Computed values

| formula | case | method | result |
|---|---|---|---|
| the transition state of the gas-phase protolysis GeH4 + (CH3)3CNH2 → GeH3NHC(CH3)3 + H2 | singlet path | ωB97X-D3(BJ) | imaginary frequency magnitude 1320 cm⁻¹; Ge–H distance for the extra bond between the two reactants 2.11 Å; MBO of the extra Ge–H bond between the two reactants 0.13; Σq_Hirshfeld (atoms of reactant 1) -0.17 e |
| transition state of the gas-phase abstraction Sc(N(CH3)2)3 + CH3 → Sc(CH3NCH2)(N(CH3)2)2 + CH4 | doublet path | ωB97X-D3(BJ) | imaginary frequency magnitude 403 cm⁻¹; Sc–C distance for the extra bond between the two reactants 2.37 Å; MBO of the extra Sc–C bond between the two reactants 0.62; Σq_Hirshfeld (atoms of reactant 1) 0.13 e; total spin population on the atoms of the first reactant 0.78 |
| transition state for the gas-phase ligand-exchange reaction SiH2ClCH3 + BH3 → SiH3Cl + BH2CH3 | singlet path | ωB97X-D3(BJ) | imaginary frequency magnitude 238 cm⁻¹; Si–B distance for the extra bond between the two reactants 2.17 Å; MBO of the extra Si–B bond between the two reactants 0.38; Σq_Hirshfeld (atoms of reactant 1) 0.17 e |
| fourth transition state in the aqueous cleavage of the Si-N bond of Si(NH2)F2-NHSiH3 (a cluster model of silicon nitride) by HF2⁻ with NH4⁺ | 3 further explicit waters, etchant at 1 mol/L, its parts already together, associative path; at this point: 2 H transfers | B3LYP-D4/C-PCM | imaginary frequency magnitude 1101 cm⁻¹ |
| the transition state of the gas-phase protolysis Pt(CH3)2CpF + HF → Pt(CH3)CpF2 + CH4 | singlet path | ωB97X-D3(BJ) | imaginary frequency magnitude 668 cm⁻¹; Pt–H distance for the extra bond between the two reactants 1.82 Å; MBO of the extra Pt–H bond between the two reactants 0.16; Σq_Hirshfeld (atoms of reactant 1) 0.25 e |
| SiH2ClOH + H2O → SiH2(OH)2 + HCl protolysis transition state in the gas phase | singlet path | ωB97X-D3(BJ) | imaginary frequency magnitude 131 cm⁻¹; Σq_Hirshfeld (atoms of reactant 1) -0.28 e |
| B(CH3)2(OCH3) + CH3OH → B(CH3)(OCH3)2 + CH4 protolysis transition state in the gas phase | singlet path | ωB97X-D3(BJ) | imaginary frequency magnitude 1400 cm⁻¹; B–H distance for the extra bond between the two reactants 1.49 Å; MBO of the extra B–H bond between the two reactants 0.16; Σq_Hirshfeld (atoms of reactant 1) -0.09 e |